Computed values

According to r2SCAN+rVV10, InGa4Sb5 (Imm2) has an elastic shear modulus of 32 GPa and a Young's modulus (Y) of 79 GPa.
According to r²SCAN, Th5Rh2 (C2/c) has an elastic shear modulus of 25 GPa and a Young's modulus (Y) of 68 GPa.
According to r2SCAN+rVV10, Sc7As2Te2 (Imm2) has an elastic shear modulus of 48 GPa and a Young's modulus (Y) of 119 GPa.
At the r²SCAN level, Fe5Co3 (Im-3m) shows an elastic shear modulus of 122 GPa and a Young's modulus (Y) of 306 GPa.
At the GGA-PBEsol level, chalcopyrite CdSnSb2 shows an elastic shear modulus of 19 GPa and a Young's modulus (Y) of 50 GPa.
According to r2SCAN+rVV10, NbICl3 (Immm) has an elastic shear modulus of 8 GPa and a Young's modulus (Y) of 21 GPa.
At the r²SCAN level, Y2CuGaGe2 (Pmm2) shows an elastic shear modulus of 65 GPa and a Young's modulus (Y) of 157 GPa.
According to r²SCAN, Nd3Rh3Si (C2/m) has an elastic shear modulus of 26 GPa and a Young's modulus (Y) of 71 GPa.
According to r²SCAN, Sc9Ga3O2 (P-3m1) has an elastic shear modulus of 59 GPa and a Young's modulus (Y) of 146 GPa.
At the r²SCAN level, Y12Ni6In (Im-3) shows an elastic shear modulus of 30 GPa and a Young's modulus (Y) of 76 GPa.
At the r2SCAN+rVV10 level, AgCuMgSiTe4 (I-4) shows an elastic shear modulus of 18 GPa and a Young's modulus (Y) of 48 GPa.
At the r²SCAN level, NdAlO3 (R-3c) shows an elastic shear modulus of 128 GPa and a Young's modulus (Y) of 318 GPa.